Simulation summary

[PBE0-D3(BJ)] gas-phase reaction SeCl(NCO) → SeCl + NCO (remark: not checked against measurements): reaction enthalpy for bond cleavage at 298 K = 244.8 kJ/mol, reaction entropy at 298 K and 1 bar = 131 J/(mol K)
[r2SCAN-D4/SMD//B3LYP-D4] Si-Si bond cleavage in Si(SiH3)(OH)F-SiH3 (a cluster model of silicon) by HF in aqueous solution, 3 further explicit waters, etchant at 1 mol/L, associative path (remark: this method missed its lab check; in ωB97M-V/SMD it lies below a neighboring minimum, so is no barrier from that side): G(TS3, H transfer) − G(isolated reactants) at 25 °C = 45.7 kJ/mol
[DFT-r2SCAN] a-Ga-Zn-O (cation ratio Ga:Zn = 5:1), interstitial H (charge 0; as H on metal; nearest metals Zn at 1.9 Å, Ga at 2.2 Å, Ga at 2.8 Å, Ga at 2.9 Å and Ga at 3.0 Å) (remark: not checked against measurements; a learned potential made the glass; this form is never the stable one in HSE06): square root of the second central moment of the full EPR spectrum due to In, Ga and H hyperfine interactions = 21.4 mT, standard deviation σ of the entire In, Ga and H hyperfine pattern in ESR after removing the nucleus with the largest contribution = 4.1 mT, participation ratio P of the spin distribution (~170-atom cell, whole cell = 1) = 0.024
[r2SCAN+rVV10//rev-vdW-DF2] reaction MoO(Cp)* → MoO* + (Cp)* on Mo(111) (remark: this method puts whole depositions too far uphill): reaction energy at infinite separation of the adsorbed species = 0.06 eV
[optB88-vdW//rev-vdW-DF2] RuH2(PF3)3* → RuH2(PF3)2* + PF3* on Ru(0001) (remark: the same calculation in rev-vdW-DF2 missed its lab check; an earlier saddle may be higher): reaction barrier measured from the adsorbed reactant = 0.12 eV
[transition-state theory on r2SCAN+rVV10] amorphous SiO2 with 4.1 OH/nm², (cyclopentadienyl)tris(dimethylamido)hafnium adsorbed on a full inhibitor layer of benzotriazole (bound by benzotriazole + OH* → C6H4N3* + H2O; 2.1 per nm²), less one molecule per cell,, 1.45 nm² cell, gas at 10 Pa (remark: not checked against measurements; one patch of a glass that a learned potential made; the reference layer relaxed to a lower form; the slab has a lower form; with estimated vibrations): common logarithm of the fraction of sites occupied by the intact molecule at equilibrium at 250 °C, disregarding reactions = -6.9
[DFT-PBEsol] H/Si(001)-(2×1) (fully covered apart from the reacting sites), band of the scissor of SiH2 bonded to C and Ge (one mode per cell) at the reacting site after the step SiH3CH3(g) → SiH2CH3* + H* (at the two atoms of one dimer (bare Ge and bare Ge)), 2.4 nm² cell (remark: not checked against measurements; the product may have lower forms; rough, from few k-points): sum of the two in-plane components of the infrared intensity per cell = 65 km/mol
[transition-state theory on optB88-vdW//r2SCAN+rVV10] OH/NH-covered β-Si3N4(0001), with 6.0 OH nm⁻² and 6.0 NH nm⁻², reaction C3H9Si* + H2 → C3H10Si + H* at a full inhibitor layer of (dimethylamino)trimethylsilane (bound by SiMe3(NMe2) + H* → SiC3H9* + C2H7N; 2.0 per nm²), 1.50 nm² cell, gas at 10 Pa (remark: r2SCAN+rVV10 missed its lab check on layers' densities and losses; the slab has a lower form): log10 of the net rate per site in s⁻¹ at 150 °C, for this reaction in the absence of competing ones = -28.7, log10 of the net rate per site in s⁻¹ at 250 °C, for this reaction in the absence of competing ones = -22.7, log10 of the net rate per site in s⁻¹ at 350 °C, for this reaction in the absence of competing ones = -18.6, log10 of the net rate per site in s⁻¹ at 450 °C, for this reaction in the absence of competing ones = -15.6